polar Pca2₁ HfO2 with cation-site fractions of 6.25% Y and 6.25% Ta, (001) film at -2% biaxial strain, one quasi-random Hf28Y2Ta2O64 cell, single domain, axis 1 the long one and 3 along the polarization as counted from fluorite / DFT-PBEsol (remark: not checked against measurements) / elastic constant C44 91 GPa / elastic constant C55 100 GPa / elastic constant C66 147 GPa
the reaction NH2NH* → NH2* + NH* on Rh(211) / r²SCAN+rVV10//rev-vdW-DF2 (remark: the same calculation in rev-vdW-DF2 missed its lab check; the slab's lower magnetic state isn't used) / E_TS − E_IS, with the adsorbed reactant as initial state 0.72 eV
interstitial F solute at the symmetric tilt grain boundary of C11b MoSi2 with boundary plane (112) and tilt axis [1-10], most stable interstitial site, one solute atom per 0.82 nm² / DFT-r2SCAN (remark: not checked against measurements) / segregation energy relative to an interstitial site in bulk MoSi2 (negative = favourable) -3.12 eV
methyl-terminated amorphous SiO2 with residual OH (2.8 Si-CH3 and 1.4 OH per nm²), a model of SiOCH, HfCl4 adsorbed on a full inhibitor layer of bis(dimethylamino)dimethylsilane (bound by SiMe2(NMe2)2 + H* → SiC4H12N* + C2H7N; 0.7 per nm²), 1.45 nm² cell, gas at 10 Pa / transition-state theory on HSE06-D3(BJ)//r²SCAN+rVV10 (remark: not checked against measurements; one patch of a glass that a learned potential made; the slab may have a lower form; with estimated vibrations) / log10 θ_eq of the intact molecule at 250 °C, neglecting reactions -6.9
heavily Zr-doped ZnO (P6₃mc) at a doping level of 5.9×10²⁰ cm⁻³ (1.39% of Zn replaced), periodic array of neutral dopants, at the undoped r2SCAN lattice, no spin-orbit coupling / DFT-r2SCAN (remark: the same calculation in HSE06 missed its lab check) / calculated shift in bandgap energy from the undoped to the doped crystal (host-like band edges) -0.016 eV
the gas-phase reaction Zr(iPr)4 → ZrH(iPr)3 + propene / ωB97M(2)//ωB97M-V (remark: not checked against measurements; the saddle lies below the separated products) / enthalpy of activation, ΔH‡, at T = 298 K for one step 98.3 kJ/mol
the product complex of the gas-phase reaction Zr(N(CH3)2)4 + HOSiH2OSiH2OH → Zr(OSiH2OSiH2OH)(N(CH3)2)3 + HN(CH3)2, singlet; second reactant: a molecular model of a pair of neighbouring silanols; surface modeled: silica / PW6B95-D3(BJ)//ωB97X-D3(BJ) (remark: not checked against measurements) / enthalpy relative to the separated reactants at 298 K -191.3 kJ/mol
single Cu adatom at an A-type step on Cu(111) with Ru in every other edge site / transition-state theory on RPBE with PBEsol's prefactor (remark: the same calculation in r2SCAN+rVV10 missed its lab check on barriers; the added element's arrangement is assumed; the prefactor is assumed, and may be tenfold off) / step-edge exchange rate per path for adatom descent at 25 °C 4.5e+09 s⁻¹ / step-edge exchange rate per path for adatom descent at 100 °C 1.5e+10 s⁻¹ / step-edge exchange rate per path for adatom descent at 250 °C 6.1e+10 s⁻¹
L12 LuPt3 (Pm-3m, No. 221) / r²SCAN + Boltzmann transport with electron-phonon scattering (remark: this method missed its lab check) / phonon-limited electrical resistivity at 295 K 15.2 μΩ-cm / EMFP at 295 K (ρλ product / phonon-limited resistivity) 6.81 nm
reaction Mo(PhMe)2(g) + 28 N2O(g) → Mo(s) + 14 CO2(g) + 8 H2(g) + 28 N2(g) / RPBE//rev-vdW-DF2 (remark: this method missed its lab check, putting depositions too far uphill) / electronic reaction energy ΔE_r -66.10 eV / Gibbs reaction energy at 200 °C, all gases at 1 bar each -82.89 eV / Gibbs reaction energy at 300 °C, all gases at 1 bar each -85.85 eV / Gibbs reaction energy at 400 °C, all gases at 1 bar each -88.87 eV
gas-phase reaction HF + cyclo[OSiH2OSiH2] → HOSiH2OSiH2F, second reactant: a molecular model of a siloxane ring of two Si; surface modeled: silica / transition-state theory with Eckart tunneling on ωB97M-V//ωB97X-D3(BJ) (remark: not checked against measurements) / base-10 logarithm of the high-pressure-limit probability of reaction per collision at 100 °C -7.1 / base-10 logarithm of the high-pressure-limit probability of reaction per collision at 200 °C -6.3 / base-10 logarithm of the high-pressure-limit probability of reaction per collision at 300 °C -5.8 / base-10 logarithm of the high-pressure-limit probability of reaction per collision at 400 °C -5.5
O/GaN(10-10) (atomic adsorption, surface precovered with one NH2 per top Ga and one H per top N), coverage 1.01 per nm², reacted: NOH2 (with NH2 from the surface, on Ga) / RPBE-D3//r²SCAN+rVV10 (remark: not checked against measurements; other products may be lower) / adsorption energy with surface reaction, referenced to the gas-phase molecule (exothermic negative) -3.28 eV
the reaction HN(CH3)2* → N(CH3)2* + H* on Si/Ti-terminated C54-TiSi2(131) (axes a < b < c) / r²SCAN+rVV10//rev-vdW-DF2 (remark: not checked against measurements) / energy of reaction with all species adsorbed separately 0.36 eV
rhombohedral indium gallium zinc oxide (R3m, No. 160), Nb_Zn defect / DFT-HSE06 (remark: this charge state isn't settled) / shortest Nb–O separation, defect charge +3 1.86 Å / distance of the Nb atom from the lattice site, charge +3 0.03 Å
V_O in amorphous In-Ga-Zn-O (In:Ga:Zn = 4:1:1 at. ratio), 174-atom sample no. 7 / DFT-HSE06 (remark: a learned potential made the glass; not checked against measurements; the RPA puts such levels lower in energy; corrected for the glass's own relaxation) / defect level +2/0 below E_C (positive = below the CBM), with each charge state at its minimum-energy site -0.41 eV
AlH3(N(CH3)3) adsorbed on Al/Ni-terminated NiAl(110) precovered with 12.8 Al per nm², 0.94 nm² cell / rev-vdW-DF2 / q_Bader(ads) -0.52 e / Δφ on adsorption -1.18 eV / highest harmonic wavenumber of the adsorbate 3050 1/cm